First-principles data

Calculations on the reaction GeH4(g) → GeH3* + H* (dissociative adsorption) at the two atoms of one dimer (bare Ge and bare Ge) on clean Si0.5Ge0.5(001)-2×1, strained to the lattice of Si (−2.0%) (2.36 nm² cell) with transition-state theory on HSE06-D3(BJ)//r2SCAN+rVV10 (remark: r2SCAN+rVV10 missed its lab check on barriers; one random arrangement of the alloy) yield a decadic logarithm of the rate per available site in 1/s, from the gas phase over the barrier, at 1 Torr and 400 °C of 0.9, a decadic logarithm of the rate per available site in 1/s, from the gas phase over the barrier, at 1 Torr and 600 °C of 1.4, a decadic logarithm of the rate per available site in 1/s, from the gas phase over the barrier, at 1 Torr and 800 °C of 1.9, a decadic logarithm of the rate per available site in 1/s, from the gas phase over the barrier, at 1 Torr and 1000 °C of 2.2, a log10 k (s⁻¹) for barrier crossing from the adsorbed state, 400 °C of 7.0 and a log10 k (s⁻¹) for barrier crossing from the adsorbed state, 600 °C of 8.2.
Calculations on Lu,Ta-codoped polar orthorhombic Hf0.5Zr0.5O2 (Pca2₁) with 6.25% Lu and 6.25% Ta on the cation sites (stress-free, one quasi-random Hf14Zr14Lu2Ta2O64 cell, uniform polarization reversal with the polar and spacer layers swapping roles) with r2SCAN (remark: not checked against measurements; another path to the same state is lower) yield a polarization reversal barrier of 60.6 meV per formula unit.
Calculations on an O atom (neighbours Zn at 1.93 Å (which has 4 O), Zn at 2.08 Å (4 O), In at 2.13 Å (4 O), In at 2.48 Å (6 O); 1.81 Å from the defect) at an O vacancy (charge +2; the missing O was bonded to 4 In; nearest metals In at 2.2 Å, In at 2.5 Å, In at 2.6 Å, In at 2.6 Å and Zn at 2.9 Å) in amorphous In-Zn oxide (In:Zn = 1:3) (1 eV broadening, energy scale calibrated to ZnO's measured peak) with r2SCAN with a full core hole (remark: such values missed their lab check; a learned potential made the glass) yield an oxygen K-edge photoabsorption onset (defined by σ reaching 0.25 Mb) of 531.69 eV, an O K-edge XAS centroid (528–548 eV) of 538.00 eV, an O K-edge NEXAFS peak position (1st of 2) of 533.4 eV and an O K-edge photoabsorption peak location (no. 2 of 2) of 542.4 eV.
Calculations on the reaction Al(CH3CH(CH2)CH3)2(Cp)* → Al(CH3CH(CH2)CH3)2* + (Cp)* on Al-terminated γ-TiAl(110) with rev-vdW-DF2 (remark: this method puts whole depositions too far uphill) yield a ΔrE for separately adsorbed species of -0.72 eV.
With r2SCAN, we obtain for Cl on the C site in 4H-SiC (4H polytype, charge +3, on the C site with 4 Si at 1.89 Å) (remark: such values missed their lab check; the frozen core may make Si's shifts 10 to 20% too large) an initial-state Si 2p core-level shift (CLS) in binding energy vs. pristine bulk, mean over 3 atoms 2.3 Å from the defect centre of 2.03 eV, an initial-state chemical shift of the silicon 2p binding energy for one atom 2.4 Å from the centre of the defect, referenced to the perfect lattice of 2.07 eV and an initial-state chemical shift of the silicon 2p binding energy for one atom 3.2 Å from the centre of the defect, referenced to the perfect lattice of 1.40 eV.
With harmonic transition-state theory on r2SCAN+rVV10//rev-vdW-DF2, we obtain for the reaction Mo(N(CH3)2)2* + H* → Mo(N(CH3)2)* + HN(CH3)2* on Si-terminated hexagonal MoSi2(10-11) (remark: the same calculation in rev-vdW-DF2 missed its lab check on barriers; a lower path, on which other bonds change too, may exist) a common logarithm of the rate constant of the forward reaction in s⁻¹ per site, at 200 °C and unit coverages of -3.8, a common logarithm of the rate constant of the forward reaction in s⁻¹ per site, at 300 °C and unit coverages of -0.7, a common logarithm of the rate constant of the forward reaction in s⁻¹ per site, at 400 °C and unit coverages of 1.6 and a log10 of the reverse rate coefficient in s⁻¹ per surface site at 300 °C, for unit coverages of the reacting species of -0.9.
With HSE06, we obtain for a Ge atom (bonded to 1 H at 1.53 Å, 2 Si at 2.37 to 2.43 Å and 1 Ge at 2.45 Å; 1.4 Å into the Si0.25Ge0.75 from the interface) in a stack of SiO2 on relaxed Si0.25Ge0.75(001) (remark: one small model of the interface; the alloy is an ordered stand-in) a germanium partial atomic charge (IAO scheme, ground state) of 0.01 e.
Calculations on an In atom (bonded to 5 O at 2.03 to 2.16 Å) in amorphous InGaO_x (In/Ga = 2/1) (defect-free, quenched sample 2) with LAK on r2SCAN geometries (remark: such values missed their lab check, which had only other elements; a learned potential made the glass) yield a ¹¹⁵In C_Q of 284 MHz.
Calculations on a Zn atom (with a share of the trapped electrons; neighbours O at 1.93, 2.01 and 2.04 Å; nearest metal Zn at 2.47 Å; 2.51 Å from the defect) at interstitial H (charge -1; as a hydroxyl; nearest metals Ga at 2.3 Å, Zn at 2.4 Å, Zn at 2.5 Å, Ga at 2.6 Å and In at 2.8 Å) in amorphous mixed oxide of indium, gallium and zinc in the atomic proportions 1:1:2 with HSE06 ΔSCF on r2SCAN geometries (remark: not checked against measurements; a learned potential made the glass; metals trap two of the electrons, and in HSE06 such forms are almost never as stable as charge +1; includes a lasting rearrangement of the glass; without the cell's charged background, about 0.2 eV higher per unit of positive charge) yield a ΔEB(Zn 2p) with respect to the pristine-film Zn average of -0.04 eV.
Calculations on HBr adsorbed on bare Co(0001) (coverage 1.19 per nm², reacted: split into Br (on Co) and H (on Co), 1 Br-H bond opened) with vdW-DF2 (remark: the same calculation in r2SCAN+rVV10 missed its lab check; other products may be lower) yield an adsorption energy of the reacted state relative to the gas-phase molecule (negative if exothermic) of -1.70 eV.
Calculations on (ethylcyclopentadienyl)(pyrrolyl)ruthenium adsorbed on a full inhibitor layer of (dimethylamino)trimethylsilane (bound by SiMe3(NMe2) + H* → SiC3H9* + C2H7N; 0.7 per nm²) on amorphous SiO2 with a methylated surface, used as a model of SiOCH, having 2.8 Si-CH3 and 1.4 OH per square nanometer (1.45 nm² cell, gas at 10 Pa) with transition-state theory on r2SCAN+rVV10 (remark: not checked against measurements; one patch of a glass that a learned potential made; the slab may have a lower form; with estimated vibrations) yield a lg θeq for molecular adsorption at 250 °C, with no reactions considered of -8.3.
Calculations on an O atom (bonded to 4 In at 2.09 to 2.29 Å) in amorphous In-Ga-Zn oxide (In:Ga:Zn = 2:1:1) (defect-free, quenched sample 6) with r2SCAN (remark: such values missed their lab check; a learned potential made the glass) yield an oxygen-17 quadrupolar coupling C_Q of -1.86 MHz and a ηQ of 0.57.
With PBEsol on r2SCAN geometries, we obtain for the recoil ejection of S from the surface of 1L-MoS2 (kick 50° from the outward normal at a random open azimuth to the S atom, which has 3 S-Mo bonds to the surface and is outermost, 1.40 nm² cell at 0 K) (remark: not checked against measurements) a ΔE for removal of neutral S to infinity (all atoms frozen) of 6.65 eV.
With rev-vdW-DF2//r2SCAN+rVV10, we obtain for SiH4 adsorbed on Si(111), with one F on each top Si atom (coverage 0.87 per nm², intact) (remark: not checked against measurements; an idealized termination) a binding energy to the surface (negative if bound) of -0.13 eV.
With LDA on r2SCAN+rVV10 geometries, we obtain for a free-standing (001) slab of tetragonal (P42/nmc) HfO2 with 6 cation layers (indexed on a 3.6 × 3.6 × 5.2 Å cell, 2×1 cell, bare) (remark: not checked against measurements) a ΔE_bulk of the parent phase relative to the m-phase (P21/c) of 114.6 meV per cation.
Calculations on the polar dissociation of an isolated CrOBr2 molecule to CrBr2⁺ and O⁻ by electron impact with ωB97M-V//ωB97X-D3(BJ) (remark: not checked against measurements; unsure, as CCSD(T) disagrees) yield a thermodynamic threshold energy at 0 K of 12.43 eV.